Calculated properties

beta-silicon nitride, Pb replacing Si, neutral defects, 1 × 10²⁰ cm⁻³, directionally averaged by HSE06 (partly with r2SCAN force constants) + T-matrix and Boltzmann transport (remark: the same calculation in r2SCAN missed its lab check; this method makes the pure crystal's conductivity far too high) -> κ_ph at room temperature for a 20 nm phonon-boundary scattering length 16.7 W m-1 K-1, κ_ph at room temperature for a 100 nm phonon-boundary scattering length 28.6 W m-1 K-1, κ_ph at room temperature for a 1000 nm phonon-boundary scattering length 38.6 W m-1 K-1
nitrided SiO2 on 4H-SiC(11-20), N atom (bonded to 3 Si at 1.73 to 1.75 Å; 4.4 Å from the defect's centre; 1.0 Å into the 4H-SiC from the interface) at interstitial H (charge -1; 2.4 Å into the amorphous SiO2 from the interface) in a stack by r2SCAN ΔSCF on HSE06 geometries (remark: atoms' shifts narrowly missed their lab check; one small model of the interface) -> N 1s core-level shift (CLS) referenced to the same atom in the defect-free cell -0.50 eV
HfZrO4 (HZO) (Pc, monoclinic), defect pair of Al replacing Zr and La replacing Zr, polar orthorhombic phase, Hf and Zr in alternate (001) planes, charge -1, spin 1/2, about C1 symmetry, nucleus: Hf with 7 O at 2.05 to 2.30 Å, 2.14 Å from the atom with the most spin by r2SCAN on HSE06 geometries (remark: this charge is never the stable one; the isotropic part lacks core polarization) -> A_iso(¹⁷⁷Hf) 5.61 MHz, ¹⁷⁷Hf anisotropic hyperfine parameter b (A∥ = a + 2b) 3.15 MHz
calcium-doped wurtzite ZnS (4.17% of cation sites), fully relaxed Zn46Ca2S48 supercell, one special quasi-random structure by HSE06 on r2SCAN+rVV10 geometries (remark: this method missed its lab check) -> computed bandgap (counting any defect levels) 3.49 eV
decomposition of Rh(CH2CHCH2)(CO)2* to Rh(CO)2* + CH2CHCH2* on the (110) face of RhAl terminated by both aluminum and rhodium and carrying 15.8 Al adatoms per square nanometer, supercell area of 1.01 nm² by RPBE//rev-vdW-DF2 (remark: the surface itself rearranges; DFT didn't follow the whole path; the saddle is mainly another motion than the bond's breaking; it binds differently on the clean surface) -> change in apparent activation energy relative to the clean surface, both measured from the gas phase 0.33 eV
(101) surface of α-cristobalite SiO2 with a single-silanol density of 4.9 nm⁻², N atom (in C8H21HfN2S; bonded to 2 C and Hf; one of 2 alike) of the adsorbed product of the step O-Hf(NEt2)3* + H2S → O-Hf(NEt2)2(SH)* + HNEt2 (earlier: Hf(NEt2)4 binds at O-H and loses NEt2 as HNEt2), adsorbed at an areal density of 0.61/nm² by HSE06 ΔSCF on r2SCAN+rVV10 geometries (remark: its lab check passed, but had no case like this; the product may have lower forms) -> N 1s binding energy (referenced to the vacuum level of the adsorbate-free surface, calibrated to one measured line) 402.64 eV
the transition state for diffusion of O into the Si-terminated ZrSi2(021) surface, axes c < a < b, 1.6 O atoms/nm², between its most stable site up to 2.58 Å deep and that 2.58 to 5.16 Å deep by rev-vdW-DF2 -> largest host-lattice atomic displacement u_max 0.72 Å, energy cost of distorting the host lattice 1.25 eV
one Cu atom replacing one Al atom 2.9 Å under the Al-terminated (100) face of NiAl by rev-vdW-DF2 -> Cu z-coordinate relative to the top atoms of the clean slab (positive towards vacuum) -2.82 Å, Cu displacement from the ideal lattice site 0.03 Å, closest copper–nickel contact distance 2.56 Å, closest copper–aluminum contact distance 2.66 Å, Bader charge on Cu -0.16 e, largest host-lattice atomic displacement u_max 0.17 Å
SiC (silicon carbide) (F-43m, cubic), H interstitial at the perfect screw (0°) dislocation, Burgers vector 1/2⟨110⟩, line along ⟨110⟩, core structure: glide set, reconstructed with a double period, one defect per 12.3 Å of line by r²SCAN (remark: not checked against measurements) -> Fermi level above the bulk VBM at which the defect at the core changes between charge states +1 and 0 1.08 eV, Fermi level above the bulk VBM at which the defect at the core changes between charge states 0 and -1 1.66 eV, Fermi level above the bulk VBM at which the defect in the bulk changes between charge states +1 and -1 1.30 eV
gas-phase reaction Nb(CH3O)Cl4 + CH3OH → Nb(CH3O)2Cl3 + HCl by transition-state theory with Eckart tunneling on CCSD(T)//ωB97X-D3(BJ) (remark: the same calculation in ωB97M-V missed its lab check on rates; overstated, as the saddle lies below the reactants; its basis overbinds saddles with such heavy atoms, so the barrier is probably too low) -> log10 of the high-pressure-limit rate constant (cm³ molecule⁻¹ s⁻¹) at 100 °C -13.8, log10 of the high-pressure-limit rate constant (cm³ molecule⁻¹ s⁻¹) at 200 °C -14.0, log10 of the high-pressure-limit rate constant (cm³ molecule⁻¹ s⁻¹) at 300 °C -14.1, log10 of the high-pressure-limit rate constant (cm³ molecule⁻¹ s⁻¹) at 400 °C -14.1
amorphous Ga2O3, O atom (neighbours Ga at 1.78 Å (which has 3 O), Ga at 1.92 Å (5 O), Ga at 1.94 Å (5 O); 3.02 Å from the defect) at an O vacancy with one H 2.1 Å away (charge 0; as H on metal; the missing O was bonded to 3 Ga; the metals nearest to the vacant site are Ga at 1.1 Å, Ga at 1.8 Å, Ga at 3.0 Å, Ga at 3.5 Å and Ga at 3.7 Å) by HSE06 on r2SCAN geometries (remark: a learned potential made the glass; this form is never the stable one in HSE06) -> integrated s spin density within the atom's PAW sphere 0.005 electrons, p-electron spin moment of the atom within its PAW sphere 0.064 electrons
rock-salt magnesia, defect pair of B replacing Mg and Na replacing Mg, charge -1, spin 1/2, about Cs symmetry, nucleus: O with 6 Mg at 2.05 to 2.12 Å, 4.2 Å from the atom with the most spin, mean of 2 alike by PBEsol on HSE06 geometries -> ¹⁷O isotropic hyperfine coupling constant -16.2 MHz, anisotropic part b of the ¹⁷O hyperfine interaction (A∥ = a_iso + 2b) -0.29 MHz, electric quadrupole interaction constant eQV_zz/h of O-17 -0.28 MHz, ∫(ρ↑ − ρ↓) dV over the atom's Voronoi cell 0.005 electrons
diamond cubic Si (Fd-3m), Au on Si's site next to interstitial Cr, net spin 2 μB at charge +1 and 3 μB at charge 0 by HISS (remark: may be a broken-symmetry spin state; this method missed its lab check) -> transition level ε(0/+) measured from the VBM 0.37 eV, transition level ε(0/+) measured down from the CBM 1.06 eV
gaseous Sb(SiMe3)Cl2⁻, doublet, anion of: dichloro(trimethylsilyl)antimony by ωB97X-D3(BJ) -> Hirshfeld charge on Sb 0.06 e, Hirshfeld partial charge on SiMe3 -0.20 e, least positive Hirshfeld partial charge among the chlorine atoms -0.43 e, most positive stockholder (Hirshfeld) charge of any Cl atom -0.42 e, Hirshfeld spin on Sb 0.81, Hirshfeld spin population on the trimethylsilyl ligand 0.08
Mn-for-B substitution in a suspended h-BN monolayer by HSE (remark: the conduction band edge is a weakly bound state; such values missed their lab check) -> transition level ε(0/+) measured down from the CBM 5.05 eV, transition level ε(−/0) measured down from the CBM 2.30 eV
SiH3SiH2 adsorbed on Co/Si-terminated CoSi(100) precovered with 2.6 acac per nm², 1.56 nm² cell, acac: acetylacetonate by r2SCAN+rVV10//rev-vdW-DF2 (remark: the same calculation in rev-vdW-DF2 missed its lab check on clean surfaces; the slab's lower magnetic state isn't used) -> ΔE_f [SiH4(g)/H2(g) reference] -0.90 eV
thermal ALD of CuAl2 on Al/Cu-terminated θ-CuAl2(101) from Cu(hfac)(vtms), then AlI3, then H2, doses: 10 Pa for 2 s then 100 Pa for 10 s then 100 Pa for 10 s, with 5 s purges, hfac: hexafluoroacetylacetonate, vtms: vinyltrimethylsilane, SiC5H12 by a mean-field microkinetic model on RPBE//rev-vdW-DF2 (worse than guessing on published processes) (remark: this model missed its lab check; the precursor already loosens a ligand as it lands; the model has no sink for the precursor's carbon, so any that stays limits growth; saturation is unsure, as dense layers rebuild the surface; no growth of CuAl2, with solid C favoured; that may be false, as this functional puts deposition too far uphill; not yet steady) -> net per-cycle Al growth at 200 °C -0.012 atoms/nm², net per-cycle Cu growth at 200 °C 0.00 atoms/nm²
α-aluminum oxide (R-3c, rhombohedral), defect pair of Y replacing Al and an Al monovacancy, charge 0, spin 1/2, about C1 symmetry, nucleus: Al with 6 O at 1.86 to 1.94 Å, 1.89 Å from the atom with the most spin by HSE (remark: a lower, rearranged state exists) -> ²⁷Al quadrupolar coupling constant -3.69 MHz, asymmetry parameter of the electric-field-gradient (EFG) tensor 0.77, ∫(ρ↑ − ρ↓) dV over the atom's Voronoi cell -0.005 electrons, PAW-sphere s spin population of the atom -0.002 electrons, atomic p spin population ρ_p (PAW sphere) -0.004 electrons, atomic d spin population ρ_d (PAW sphere) -0.001 electrons
gas-phase reaction BI2CH3 + HI → BI3 + CH4 by transition-state theory with Eckart tunneling on r2SCAN-D4//ωB97X-D3(BJ) (remark: the same calculation in ωB97M-V missed its lab check on rates) -> log10 of the high-pressure-limit rate constant (cm³ molecule⁻¹ s⁻¹) at 100 °C -28.7, log10 of the high-pressure-limit rate constant (cm³ molecule⁻¹ s⁻¹) at 200 °C -25.7, log10 of the high-pressure-limit rate constant (cm³ molecule⁻¹ s⁻¹) at 300 °C -23.6, log10 of the high-pressure-limit rate constant (cm³ molecule⁻¹ s⁻¹) at 400 °C -22.2
amorphous In-Ga-Zn-O (In:Ga:Zn = 1:1:2), In atom (bonded to 6 O; 3.15 Å from the defect) at an O vacancy with one H 3.1 Å away (charge -1; as H on metal; the missing O was bonded to 1 In, 1 Ga and 2 Zn; the metals nearest to the vacant site are In at 1.7 Å, In at 2.1 Å, Zn at 2.2 Å, Ga at 2.7 Å and Zn at 3.2 Å) by HSE06 on r2SCAN geometries (remark: such values missed their lab check, which had only other elements; a learned potential made the glass; metals trap two of the electrons, and in HSE06 such forms are almost never as stable as charge +1; includes a lasting rearrangement of the glass) -> ¹¹⁵In quadrupole coupling C_Q (eQV_zz/h) -281 MHz
amorphous In-Ga-Zn-O (In:Ga:Zn = 2:1:2), In atom (bonded to 5 O; 3.74 Å from the defect) at interstitial H (charge -1; as H on metal; nearest metals Zn at 1.6 Å, In at 1.9 Å, Ga at 3.4 Å, Zn at 3.5 Å and Zn at 3.5 Å) by HSE06 on r2SCAN geometries (remark: such values missed their lab check, which had only other elements; a learned potential made the glass; usually not the lowest form at this charge) -> ¹¹⁵In quadrupole coupling C_Q (eQV_zz/h) 126 MHz
[Ca(C2H4O7P2)(H2O)5]²⁻ dissolved in water, pentagonal bipyramidal, singlet, ligand bound by 2 phosphoryl O, protonated at alcohol O; ligand, in any protonation state: 1-hydroxyethane-1,1-diphosphonate by B3LYP-D4/C-PCM with no outer waters -> highest normal-mode frequency (harmonic) 3859 cm-1
NbSi2 (niobium disilicide) (P6222, hexagonal), Sb replacing Si by RPBE on r2SCAN geometries (remark: not checked against measurements) -> dissolution energy of Sb with elemental bulk Sb and Si as reference states 1.55 eV
an uncharged 180° domain wall in an SnS-type monolayer of Sn2SSe (Sn and S above, Sn and Se below), started between two rows, two walls per 10 cells by LDA (remark: not checked against measurements; the wall may be at a saddle, and functionals differ widely) -> domain wall energy (negative if stripe domains are favored) 9.16 meV/Å, DW thickness via the steepest gradient between neighboring rows 10.8 Å, peak polar displacement between the walls normalised to that of the uniformly polarised layer 0.92